Ca2Pd6Ge3 in #157 by DFT-r2SCAN -> N(E) within ~0.4 eV of EF 0.445 states/eV per atom
Ba2Pd3AuSn4 in #115, point defect Au_Pd⁰ (4-fold site), 30-atom simulation cell by DFT-r2SCAN -> N(E) within ~0.4 eV of EF 0.490 states/eV per atom
γ′-TaCo3, point defect Sn_Co, site fraction 1/24 by DFT-PBEsol -> N(E) within ~0.4 eV of EF 0.976 states/eV per atom
Pd3Ag2Sn in C2/m, Cd substituting for Pd (next to 6 Ag, 4 Pd and 2 Sn), 1 in 18 by DFT-r2SCAN -> N(E) within ~0.4 eV of EF 0.296 states/eV per atom
Ir5Co4 in I4/mmm, neutral C interstitial, 27-atom cell by DFT-r2SCAN (remark: not the ground state) -> N(E) within ~0.4 eV of EF 1.056 states/eV per atom, spin polarisation in the vicinity of the Fermi level -15.21 %, net spin magnetic moment per cell 25.04 Bohr magnetons, maximum local spin moment 2.010 Bohr magnetons
Ge7Si4C3 in #8, point defect N_C (site 1 of 3), site fraction 1/9 by DFT-HSE06 -> N(E) within ~0.4 eV of EF 0.065 states/eV per atom
Hf4CuP in #124, point defect Zn_Cu, site fraction 1/4 by DFT-r2SCAN -> N(E) within ~0.4 eV of EF 0.758 states/eV per atom
Cs5KBi2 in P-6m2, neutral K vacancy, 32-atom cell by DFT-PBEsol -> N(E) within ~0.4 eV of EF 0.935 states/eV per atom
Ca3Ta3WN7Cl in #8, middle pair by DFT-r2SCAN -> N(E) within ~0.4 eV of EF 0.200 states/eV per atom
CaAg4P2 in #65, point defect Si_P, x_Si = 8.33% by DFT-PBEsol -> N(E) within ~0.4 eV of EF 0.243 states/eV per atom
IrB in #63 by DFT-PBEsol -> N(E) within ~0.4 eV of EF 0.128 states/eV per atom
Ru6Ta5MoNi4 in Fmm2 by DFT-PBEsol -> N(E) within ~0.4 eV of EF 1.010 states/eV per atom, formation energy referenced to the P4mm phases of Ru3Mo3Ni2 and Ru3Ta3Ni2 -20.20 meV/atom
Zr2PtSi2 in P4/mbm by r2SCAN+SOC -> N(E) within ~0.4 eV of EF 0.406 states/eV per atom
BaNiGa2 in Cmcm, Fe substituting for Ni, 1 in 8 by DFT-PBEsol -> N(E) within ~0.4 eV of EF 0.618 states/eV per atom, spin polarisation in the vicinity of the Fermi level -5.43 %, maximum local spin moment 1.794 Bohr magnetons
Mg6La2Si3 in #157, point defect Va_Si⁰, 66-atom simulation cell by DFT-PBEsol -> N(E) within ~0.4 eV of EF 0.289 states/eV per atom
Ru2Co2CuAl5 in #123, point defect Ru_Al⁰ (next to 6 Al, 4 Cu and 4 Ru), 40-atom simulation cell by DFT-PBEsol -> N(E) within ~0.4 eV of EF 0.542 states/eV per atom
YScMn2CSi2 in #8, vanadium incorporated on the manganese sublattice (site 1 of 2), site fraction 1/8 by DFT-PBEsol -> N(E) within ~0.4 eV of EF 0.633 states/eV per atom, spin polarisation in the vicinity of the Fermi level 4.81 %, net spin magnetic moment per cell 4.384 Bohr magnetons, maximum local spin moment 0.739 Bohr magnetons
TaW3Mo2N6 in #8, point defect Ta_W⁰ (site 3 of 3), 36-atom simulation cell by r2SCAN+SOC -> N(E) within ~0.4 eV of EF 0.460 states/eV per atom
Sc8P3S4 in #12, point defect Va_P⁰ (site 2 of 2), 30-atom simulation cell by DFT (LDA) -> N(E) within ~0.4 eV of EF 0.485 states/eV per atom
SnGe4 in Imma, Ga substituting for Sn, 1 in 6 by DFT-r2SCAN -> N(E) within ~0.4 eV of EF 0.117 states/eV per atom
Ti4N2PSb in #187 by HISS -> N(E) within ~0.4 eV of EF 0.388 states/eV per atom
Ir2CoNi in I4/mmm, Fe substituting for Ni, 1 in 8 by HISS (remark: doubtful: the cells may be in different spin or electronic states, so their differences needn't come from the stated change) -> N(E) within ~0.4 eV of EF 0.431 states/eV per atom, spin polarisation in the vicinity of the Fermi level -27.78 %, net spin magnetic moment per cell 43.98 Bohr magnetons
LaB2C6 in P6/mmm by HSE12 -> N(E) within ~0.4 eV of EF 0.147 states/eV per atom
Ag4Cu in #139, point defect Au_Ag (next to 8 Ag and 4 Cu), site fraction 1/20 by DFT-PBEsol -> N(E) within ~0.4 eV of EF 0.256 states/eV per atom